First-principles data

With r2SCAN meta-GGA, we obtain for Co2MoAl [Fm-3m] a largest atom-resolved magnetic moment of 1.35 Bohr magnetons, a spontaneous magnetization of 0.69 T, an unsigned degree of spin polarisation at EF of 95 % and a ferromagnetic stabilization energy relative to the lowest competing magnetic order of 115 meV per magnetic atom.
Calculations on Zr4Mn3Fe2Ni2Ru [Amm2] with r2SCAN meta-GGA yield a largest atom-resolved magnetic moment of 2.77 Bohr magnetons, a spontaneous magnetization of 0.00 T, an unsigned degree of spin polarisation at EF of 0.00 % and a ferromagnetic stabilization energy relative to the lowest competing magnetic order of -42 meV per magnetic atom.
With r2SCAN meta-GGA, we obtain for Ni9IrGe2 [Cmmm] a largest atom-resolved magnetic moment of 0.79 Bohr magnetons, a spontaneous magnetization of 0.40 T, an unsigned degree of spin polarisation at EF of 58 % and a ferromagnetic stabilization energy relative to the lowest competing magnetic order of 20 meV per magnetic atom.
Calculations on Rb3Mo2O8 [C2/m] with r2SCAN+U (remark: the magnetic order is undecided) yield a largest atom-resolved magnetic moment of 0.42 Bohr magnetons, a spontaneous magnetization of 0.05 T and a ferromagnetic stabilization energy relative to the lowest competing magnetic order of 0.0 meV per magnetic atom.
With r2SCAN meta-GGA, we obtain for TlInTaWO6 [Imma] (remark: the magnetic order is undecided) a largest atom-resolved magnetic moment of 0.24 Bohr magnetons, a spontaneous magnetization of 0.04 T, an unsigned degree of spin polarisation at EF of 69 % and a ferromagnetic stabilization energy relative to the lowest competing magnetic order of 2 meV per magnetic atom.
Calculations on Ni2Pt3 [R-3m] with r2SCAN meta-GGA yield a largest atom-resolved magnetic moment of 1.11 Bohr magnetons, a spontaneous magnetization of 0.00 T, an unsigned degree of spin polarisation at EF of 0.00 % and a ferromagnetic stabilization energy relative to the lowest competing magnetic order of -19 meV per magnetic atom.
Calculations on MnSi2 [Fddd] with r2SCAN meta-GGA yield a largest atom-resolved magnetic moment of 1.55 Bohr magnetons, a spontaneous magnetization of 0.00 T, an unsigned degree of spin polarisation at EF of 0.00 % and a ferromagnetic stabilization energy relative to the lowest competing magnetic order of -12 meV per magnetic atom.
Calculations on UPtGe [R3m] with r2SCAN meta-GGA (remark: the magnetic order is undecided) yield a largest atom-resolved magnetic moment of 1.91 Bohr magnetons, a spontaneous magnetization of 0.35 T and a ferromagnetic stabilization energy relative to the lowest competing magnetic order of 4 meV per magnetic atom.
Calculations on Ti2V2SnC3 [P63/mmc] with r2SCAN meta-GGA (remark: the magnetic order is undecided) yield a largest atom-resolved magnetic moment of 0.61 Bohr magnetons, a spontaneous magnetization of 0.18 T, an unsigned degree of spin polarisation at EF of 48 % and a ferromagnetic stabilization energy relative to the lowest competing magnetic order of -0.3 meV per magnetic atom.
With r2SCAN meta-GGA, we obtain for V5Ni2Ru [P4/mmm] a largest atom-resolved magnetic moment of 1.49 Bohr magnetons, a spontaneous magnetization of 0.00 T, an unsigned degree of spin polarisation at EF of 0.00 % and a ferromagnetic stabilization energy relative to the lowest competing magnetic order of -8 meV per magnetic atom.
With r2SCAN meta-GGA, we obtain for Ni12In10SnBi3 [R3m] (remark: the magnetic order is undecided) a largest atom-resolved magnetic moment of 0.09 Bohr magnetons, a spontaneous magnetization of 0.00 T, an unsigned degree of spin polarisation at EF of 6 % and a ferromagnetic stabilization energy relative to the lowest competing magnetic order of 0.0 meV per magnetic atom.
Calculations on Y8Rh3Pd21 [Fm-3m] with r2SCAN meta-GGA yield a largest atom-resolved magnetic moment of 0.71 Bohr magnetons, a spontaneous magnetization of 0.00 T, an unsigned degree of spin polarisation at EF of 0.00 % and a ferromagnetic stabilization energy relative to the lowest competing magnetic order of -5 meV per magnetic atom.
Calculations on CsLi3Ba4As3 [P-6m2] with r2SCAN+rVV10 yield a largest atom-resolved magnetic moment of 0.15 Bohr magnetons, a spontaneous magnetization of 0.03 T and an unsigned degree of spin polarisation at EF of 16 %.
Calculations on MnTi3O6 [I41/amd] with r2SCAN meta-GGA (remark: the magnetic order is undecided) yield a largest atom-resolved magnetic moment of 3.97 Bohr magnetons, a spontaneous magnetization of 0.00 T, an unsigned degree of spin polarisation at EF of 0.00 % and a ferromagnetic stabilization energy relative to the lowest competing magnetic order of -9 meV per magnetic atom.
With r2SCAN+rVV10, we obtain for KHf12B16Bi7 [P3m1] (remark: the magnetic order is undecided) a largest atom-resolved magnetic moment of 0.08 Bohr magnetons, a spontaneous magnetization of 0.02 T and an unsigned degree of spin polarisation at EF of 1 %.
With r2SCAN meta-GGA, we obtain for Fe5Si3 [P63/mcm] (remark: the magnetic order is undecided) a largest atom-resolved magnetic moment of 2.44 Bohr magnetons, a spontaneous magnetization of 0.00 T, an unsigned degree of spin polarisation at EF of 0.00 % and a ferromagnetic stabilization energy relative to the lowest competing magnetic order of -11 meV per magnetic atom. When it is measured, the ordered moment is 1.55 μB (D8_8 (Mn5Si3 type), for Fe, 0 K, 6g site) and the saturation magnetisation is 0.75 T.